DFT results

The (01-15) surface of ZnScInSnO6 (R3) was studied in DFT (r2SCAN), where its surface energy equals 1.53 J/m2.